{"formula": "CoNiAl", "sg": "P3m1, No. 156", "xc": "DFT (PBEsol)", "lowest optical phonon at the zone centre (negative if imaginary) [cm⁻¹]": 76.88}
{"formula": "AlGa3S4Cl4", "sg": "Cm", "xc": "HSE06+D3", "calculated band gap [eV]": 4.62}
{"formula": "C11b MoGe₂", "xc": "GW (G₀W₀@PBEsol)", "density of states within about 0.2 eV of the Fermi level [states/eV per atom]": 0.226, "mean Fermi velocity [10⁵ m/s]": 4.270}
{"formula": "CaZrSi2O7", "sg": "C2", "xc": "DFT (PBEsol)", "calculated smallest direct gap [eV]": 4.855}
{"formula": "Cd₃ZnS₂Te₂", "sg": "R3m, No. 160", "xc": "TASK", "calculated smallest direct gap [eV]": 1.401}
{"formula": "Ni₄InSn₂Sb", "sg": "I4/mmm, No. 139", "xc": "HSE06 hybrid DFT", "volume [Å³/atom]": 17.6}
{"formula": "C₁₈H₁₄O₂Se₂", "sg": "P1̄, No. 2", "case": "+3% biaxial strain in the (001) plane, other dimensions held", "xc": "HSE06+D3", "calculated band gap [eV]": 1.49}
{"formula": "C8H6S2", "sg": "P21/c", "xc": "SCAN", "hole mass (harmonic mean over directions) [m_e]": 4.936}